Within DFT-r2SCAN, Ir3 La1 Pt2 (space group P6/mmm, no. 191) (lattice fixed to that of LaIr3Ni2) is found to have a theoretical bandgap energy of 0.0 eV.